Computed values

Q: What does LDA+SOC give for a 2D sheet of PtS2 (platinum disulfide) (space group P-3m1, #164) (thickness of 3 layers)?
A: The IP is 5.60 eV.

Q: What does PBE0@PBE give for a 2D sheet of SnGe3I8 (space group R-3m, #166) (thickness of 3 layers)?
A: The IP is 6.47 eV.

Q: What does PBE give for the (001) surface of SnSiGe2 (space group C2/m, #12) (film thickness: 14.2 Å, termination: H)?
A: The IP is 4.50 eV.

Task: estimate the WC result for the (001) surface of tetragonal gamma-lithium aluminate (t_film = 7.8 Å).
Answer: IP 6.34 eV

Q: What does HSE06@PBE give for the (11-20) surface of GaAl2PAs2 (space group P3m1, #156) (t_film = 5.9 Å)?
A: The IP is 5.77 eV.

Q: What does LDA give for a 2D sheet of BiSbSeTe2 (space group R3m, #160) (1L) (remark: doubtful)?
A: The IP is 5.74 eV.

Q: What does PBE give for the (010) surface of cadmium zinc oxide CdZn3O4 (space group Cm, #8) (t_film = 8.3 Å)?
A: The IP is 5.92 eV.

Task: estimate the r2SCAN+D4 result for the (11-20) surface of In2PAs (space group R3m, #160) (t_film = 8.5 Å).
Answer: IP 5.30 eV